Crystal; Case; Theory; Remark; Result
low-density amorphous structure of InGaZnO4 at 5.24 grams per cubic centimetre; "O atom (neighbours Ga at 1.81 Å (which has 4 O), Zn at 1.99 Å (3 O), In at 2.11 Å (5 O); 3.18 Å from the defect) at an O vacancy holding one H (charge 0; as H on metal; the missing O was bonded to 1 Ga and 2 Zn; nearest metals Ga at 1.7 Å, Zn at 1.8 Å, Zn at 1.8 Å, In at 3.1 Å and Zn at 3.5 Å)"; DFT-r2SCAN; "not checked against measurements; a learned potential made the glass; it may ionize in a larger cell; this form is never the stable one in HSE06"; "isotropic component of the ¹⁷O hyperfine tensor -62.4 MHz; smallest-magnitude principal component of the oxygen-17 hyperfine interaction -54.1 MHz; intermediate-magnitude principal value of the ¹⁷O hyperfine tensor -54.3 MHz; ¹⁷O hyperfine principal value (largest in magnitude) -78.7 MHz"
cyclo[CCCHCHCH]/PtSi(011), Si-terminated (axes b < a < c); -; optB88-vdW//rev-vdW-DF2; the same calculation in rev-vdW-DF2 missed its lab check; formation energy relative to CH4(g) and H2(g) 5.99 eV
gaseous Bi(OMe)2⁻; singlet, anion of: dimethoxobismuth; ωB97X-D3(BJ); -; "distance between the central Bi atom and a coordinating O atom 2.140 Å; ∠O–Bi–O 93 degrees"
indium zinc oxide (amorphous, 1 In per 2 Zn); "O vacancy holding one H (charge 0; as H on metal; the missing O was bonded to 1 In and 2 Zn; nearest metals Zn at 1.8 Å, Zn at 2.0 Å, In at 2.1 Å, In at 3.2 Å and Zn at 3.3 Å)"; HSE06 on r2SCAN geometries; "not checked against measurements; a learned potential made the glass; it may ionize in a larger cell; this form is never the stable one in HSE06"; "overall ESR hyperfine broadening from In, Ga and H nuclei (standard deviation σ) 312.8 mT; root-mean-square width of the entire electron spin resonance spectrum arising from indium, gallium and hydrogen hyperfine interactions (neglecting the nucleus that broadens it most) 157.0 mT; spin participation ratio (as a fraction of a cell of about 160 atoms) 0.066"